Simulation summary

ordered RuAs<sub>1.5</sub>P<sub>0.5</sub> (Pm), under biaxial strain of -1.2% in the (001) plane | HSE06 | calculated direct band gap 1.656 eV | E<sub>strain</sub> 6.583 meV atom⁻¹ | half-trace of the in-plane stress tensor (compression negative) -5.412 GPa
Ag2HgGeSeTe3 (Ama2) | PBEsol | E − E(Cm order, 50% unlike pairs) 5.751 meV atom⁻¹
LiSb<sub>3</sub>O<sub>4</sub>Br<sub>2</sub> (Amm2), under biaxial strain of +1% in the (100) plane | MACE-MPA-0 (machine-learned potential) | atomic volume 19 Å^3/atom
LaFe<sub>2</sub>AlO<sub>6</sub> (P4/mmm) | r2SCAN | magnetization M 0.7 μ_B/atom
Ti<sub>7</sub>In<sub>4</sub> (R-3m), +0.5% uniaxial deformation along [0001] | BEEF-vdW | electronic DOS in a window of about ±0.4 eV centered on the Fermi energy 1.317 states/eV per atom | spin polarisation near the Fermi level -5.95 %
PbLaPSe (R3m) | HSE06 | calculated direct band gap 1.780 eV | hole effective mass (harmonic mean over directions) 0.243 mₑ
InGa<sub>2</sub> (I4/mmm) | LDA | formation energy per atom 0.1 eV atom⁻¹
CsRbMgCrH6 (P3m1), spins alternating (10-10) planes | TASK | largest atomic spin magnetic moment 2.130 Bohr magnetons
FePd<sub>4</sub>Ni<sub>4</sub> (I4/mmm), under biaxial strain of -3% in the (110) plane | r2SCAN | magnetization M 0.8 μ_B/atom
Mn<sub>4</sub>IrRhSi<sub>2</sub> (P-4m2) | PET-OMat-S (machine-learned potential) | G<sub>H</sub> 111.0 GPa | Young's modulus E in the Hill approximation 290.9 GPa | c<sub>11</sub> 412.5 GPa | c<sub>12</sub> 164.5 GPa | c<sub>13</sub> 192.3 GPa | c<sub>33</sub> 381.6 GPa
Ni<sub>2</sub>Cu<sub>3</sub> (Immm), under biaxial strain of +2% in the (100) plane | SCAN+rVV10 | magnetization M 0.2 μ_B/atom
Ta<sub>3</sub>ZnN (Cmcm), under an applied pressure of 4 GPa | HSE06 | calculated bandgap energy 0.0 eV